When V_Si near the interface of SiO2 on strain-relaxed Si0.5Ge0.5(001) (8.9 angstroms inside the Si0.5Ge0.5 from interface 2, at a site with 2 Ge and 2 Si bonds) is calculated with HSE06 (remark: one site in one model; not converged with the cell's size; this method missed its lab check), the thermodynamic charge-state transition energy (-1/-2) measured from the valence band top of amorphous SiO2 is 4.76 eV and the separation between the amorphous SiO2 conduction-band edge and the -1/-2 trap level, EC − Et is 2.71 eV.

We ran HSE06 on C at the Si site near the SiO2/polar 4H-SiC interfaces, model no. 3 (z = 3.2 Å on the 4H-SiC side of interface 1 (Si-face (0001) 4H-SiC against SiO2), bonded to 4 C atoms) (remark: one site in one model; this method missed its lab check) and found that its thermodynamic charge-state transition energy (0/-1) measured from the valence band top of amorphous SiO2 is 5.43 eV and its separation between the amorphous SiO2 conduction-band edge and the 0/-1 trap level, EC − Et is 2.05 eV.